Calculated properties

* Sr$_{3}$LiPd$_{3}$ (Cmcm, No. 63): PET-MAD-S 1.6 (machine-learned potential) isotropic shear modulus μ (Hill approximation) 18.68 GPa, VRH Young's modulus 49.36 GPa, highest Γ-point phonon frequency of the simulation cell 353.1 1/cm, Poisson's ratio ν$_{H}$ in the Hill approximation 0.322, polycrystalline longitudinal sound velocity 3.580 km s⁻¹, transverse acoustic velocity v$_{T}$ in polycrystalline form 1.836 km s⁻¹
* CdAl$_{4}$As$_{4}$Se (R3m, No. 160): MACE-MPA-0 (machine-learned potential) isotropic shear modulus μ (Hill approximation) 28.49 GPa, VRH Young's modulus 75.50 GPa, stiffness matrix element C11 118.3 GPa, stiffness matrix element C12 52.11 GPa, stiffness matrix element C13 44.72 GPa, stiffness matrix element C33 128.3 GPa
* LaScTi$_{2}$O$_{6}$ (R3, No. 146): MACE-MPA-0 (machine-learned potential) isotropic shear modulus μ (Hill approximation) 52.21 GPa, VRH Young's modulus 139.9 GPa, stiffness matrix element C11 234.2 GPa, stiffness matrix element C12 108.7 GPa, stiffness matrix element C13 109.7 GPa, stiffness matrix element C33 191.5 GPa
* Y$_{6}$RhZn$_{5}$ (Cmmm, No. 65): MACE-MPA-0 (machine-learned potential) isotropic shear modulus μ (Hill approximation) 32.26 GPa, VRH Young's modulus 82.64 GPa, Poisson's ratio ν$_{H}$ in the Hill approximation 0.281, polycrystalline longitudinal sound velocity 4.211 km s⁻¹, transverse acoustic velocity v$_{T}$ in polycrystalline form 2.325 km s⁻¹, Θ$_{D}$ (elastic) 273.9 K
* YSc$_{3}$Ni$_{4}$ (R$\bar{3}$m, No. 166): PET-OMat-S (machine-learned potential) isotropic shear modulus μ (Hill approximation) 32.48 GPa, VRH Young's modulus 86.96 GPa, stiffness matrix element C11 152.0 GPa, stiffness matrix element C12 70.95 GPa, stiffness matrix element C13 76.99 GPa, stiffness matrix element C33 89.32 GPa
* Ba$_{4}$Zn$_{2}$In (R$\bar{3}$m, No. 166): PET-OMAD-S (machine-learned potential) isotropic shear modulus μ (Hill approximation) 9.17 GPa, VRH Young's modulus 23.08 GPa, stiffness matrix element C11 29.09 GPa, stiffness matrix element C12 14.51 GPa, stiffness matrix element C13 6.86 GPa, stiffness matrix element C33 29.58 GPa
* Rb4NaAgLi2Te4 (I-42m): PET-MAD-S 1.6 (machine-learned potential) isotropic shear modulus μ (Hill approximation) 10.82 GPa, VRH Young's modulus 27.61 GPa, highest Γ-point phonon frequency of the simulation cell 261.0 1/cm, ΔE$_{mix}$ vs. P$\bar{4}$m2 Rb$_{2}$NaLiTe$_{2}$ and P$\bar{4}$m2 Rb$_{2}$AgLiTe$_{2}$ 3.424 meV per atom, Poisson's ratio ν$_{H}$ in the Hill approximation 0.276, polycrystalline longitudinal sound velocity 2.918 km s⁻¹
* spinel cadmium aluminate (Fd$\bar{3}$m, No. 227): HSE06 isotropic shear modulus μ (Hill approximation) 75.42 GPa, VRH Young's modulus 200.7 GPa, stiffness matrix element C11 253.5 GPa, stiffness matrix element C12 169.5 GPa, stiffness matrix element C44 111.5 GPa, Poisson's ratio ν$_{H}$ in the Hill approximation 0.331
* SnSi$_{2}$Ge$_{3}$ (C2/m, No. 12): SevenNet-0 (machine-learned potential) isotropic shear modulus μ (Hill approximation) 16.83 GPa, VRH Young's modulus 45.61 GPa, Poisson's ratio ν$_{H}$ in the Hill approximation 0.355, hardness (Vickers, empirical estimate) 2.542 GPa, polycrystalline longitudinal sound velocity 4.082 km s⁻¹, transverse acoustic velocity v$_{T}$ in polycrystalline form 1.937 km s⁻¹
* BaMgGe (P4/nmm, No. 129): PET-OMAD-S (machine-learned potential) isotropic shear modulus μ (Hill approximation) 22.44 GPa, VRH Young's modulus 54.61 GPa, stiffness matrix element C11 72.91 GPa, stiffness matrix element C12 7.11 GPa, stiffness matrix element C13 19.24 GPa, stiffness matrix element C33 52.51 GPa
* CsBrF (I4/mmm, No. 139): PET-MAD-S 1.6 (machine-learned potential) isotropic shear modulus μ (Hill approximation) 7.66 GPa, VRH Young's modulus 20.43 GPa, Poisson's ratio ν$_{H}$ in the Hill approximation 0.333, polycrystalline longitudinal sound velocity 2.719 km s⁻¹, transverse acoustic velocity v$_{T}$ in polycrystalline form 1.361 km s⁻¹, Θ$_{D}$ (elastic) 144.7 K
* Pd2Co2Ni2Si3 (Amm2): SevenNet-0 (machine-learned potential) isotropic shear modulus μ (Hill approximation) 51.76 GPa, VRH Young's modulus 142.6 GPa, highest Γ-point phonon frequency of the simulation cell 408.5 1/cm, Poisson's ratio ν$_{H}$ in the Hill approximation 0.378, polycrystalline longitudinal sound velocity 5.715 km s⁻¹, transverse acoustic velocity v$_{T}$ in polycrystalline form 2.532 km s⁻¹
* KAgZrF$_{6}$ (P312, No. 149): SevenNet-l3i5 (machine-learned potential) isotropic shear modulus μ (Hill approximation) 7.73 GPa, VRH Young's modulus 20.65 GPa, stiffness matrix element C11 40.64 GPa, stiffness matrix element C12 26.32 GPa, stiffness matrix element C13 14.70 GPa, stiffness matrix element C33 19.04 GPa
* K2CdGeO4 (I-4): SevenNet-0 (machine-learned potential) (remark: doubtful: it relaxed to a cell whose proportions differ from the given one's by over 8%) isotropic shear modulus μ (Hill approximation) 14.35 GPa, VRH Young's modulus 38.80 GPa, stiffness matrix element C11 95.24 GPa, stiffness matrix element C12 29.09 GPa, stiffness matrix element C13 42.71 GPa, stiffness matrix element C33 37.85 GPa
* LaLu$_{3}$O$_{6}$ (Cm, No. 8): MACE-MPA-0 (machine-learned potential) isotropic shear modulus μ (Hill approximation) 46.03 GPa, VRH Young's modulus 123.3 GPa, ΔE$_{mix}$ vs. P$\bar{3}$m1 Lu$_{2}$O$_{3}$ and P$\bar{3}$m1 La$_{2}$O$_{3}$ 30.02 meV per atom, Poisson's ratio ν$_{H}$ in the Hill approximation 0.340, polycrystalline longitudinal sound velocity 4.578 km s⁻¹, transverse acoustic velocity v$_{T}$ in polycrystalline form 2.254 km s⁻¹
* Be2CdSe3 (Fdd2): PET-OMAD-S+D3(BJ) (machine-learned potential) isotropic shear modulus μ (Hill approximation) 33.29 GPa, VRH Young's modulus 86.15 GPa, Poisson's ratio ν$_{H}$ in the Hill approximation 0.294, polycrystalline longitudinal sound velocity 4.662 km s⁻¹, transverse acoustic velocity v$_{T}$ in polycrystalline form 2.519 km s⁻¹, Θ$_{D}$ (elastic) 311.6 K